ωB97M-V without VV10//ωB97X-D3(BJ) predicts that gaseous SnH2Ph (name: dihydrido(phenyl)tin) has a dipole moment μ of 0.87 D.

ωB97M-V without VV10//ωB97X-D3(BJ) gives gaseous GeMe3(OPh) (name: trimethyl(phenoxy)germane) a dipole moment μ of 2.16 D.

B2GP-PLYP-D3(BJ)//ωB97X-D3(BJ) predicts that the gas-phase dissociative electron attachment e⁻ + c-C5HF7 → C5HF6⁻ (SMILES F[C]1C(F)=CC(F)(F)C1(F)F) + F (parent molecule: 1,3,3,4,4,5,5-heptafluorocyclopentene) (remark: not checked against measurements) has a thermochemical threshold Eth(0 K) of 2.27 eV.

PBE0-D3(BJ)/SMD//B3LYP-D4 gives the reaction of H3O⁺(aq) with the low-k SiOCH model cluster Si(CH3)3-OSiH3 that hydrolyzes the Si–O bond (adduct-free direct pathway, 1 M etchant, 3 added explicit waters) (remark: this method missed its lab check; probably too high, as the hydronium must stay beside the bond) a Gibbs free energy of the reactant complex relative to the separated reactants at 25 °C of 32.9 kJ mol⁻¹, a Gibbs free energy of the transition state (Si–O formation, Si–O cleavage and 2 H transfers) relative to the separated reactants at 25 °C of 98.8 kJ mol⁻¹ and a Gibbs energy ΔG of the post-reactive complex relative to the reactants at infinite separation (25 °C) of 43.2 kJ mol⁻¹.

DFT (r2SCAN) predicts that an O atom (bonded to 4 Zn; 2.45 Å from the defect) at an O vacancy holding two H (charge 0; as two H on metals; the missing O was bonded to 1 In and 3 Zn; nearest metals Zn at 2.0 Å, Zn at 2.1 Å, In at 2.4 Å, Zn at 2.6 Å and Zn at 2.6 Å) in amorphous In-Zn oxide (In:Zn = 1:5) (remark: such values missed their lab check; a learned potential made the glass) has an oxygen-17 quadrupolar coupling C_Q of 2.20 MHz and a quadrupolar asymmetry of 0.51.

r2SCAN+rVV10//rev-vdW-DF2 predicts that CH2NH* dissociation to CH2N* and H* on NiSi(010) with mixed Ni/Si termination (indexed with b < a < c) (remark: the same calculation in rev-vdW-DF2 missed its lab check) has an activation energy (Ea) relative to the adsorbed reactant state of 1.88 eV and an apparent activation energy relative to the gas-phase reactant of -0.99 eV.

scalar-relativistic LDA gives the Be–K pair (neutral atoms, isolated) (lowest-lying state found, measured from the free-atom dissociation limit) (remark: not checked against measurements) an interaction energy ΔE_int at 0.07 Å of 9805.6 eV, an interaction energy ΔE_int at 0.1 Å of 5823.1 eV, an interaction energy ΔE_int at 0.125 Å of 4108.4 eV, an interaction energy ΔE_int at 0.15 Å of 3054.3 eV, an interaction energy ΔE_int at 0.2 Å of 1866.1 eV and an interaction energy ΔE_int at 0.25 Å of 1223.3 eV.

PBEsol ΔSCF on r2SCAN geometries predicts that a Ti atom (bonded to 1 O at 2.00 Å and 3 N at 2.01 to 2.09 Å; in the electrode's outer plane) in a stack of MIM structure with a monoclinic HfO2(001) dielectric and TiN(111) electrodes (remark: atoms' shifts narrowly missed their lab check; one small model of the interface) has a Ti 2p3/2 core-electron binding energy (CEBE) from the Fermi level, with one-line calibration to experiment of 454.96 eV, a relative Ti 2p binding energy (mean line inside the electrode set to zero) of -0.68 eV, an initial-state Ti 2p binding-energy shift with respect to the average line position in the electrode interior of -0.68 eV and a screening part of the Ti 2p XPS chemical shift, measured from the mean peak position inside the electrode of 0.00 eV.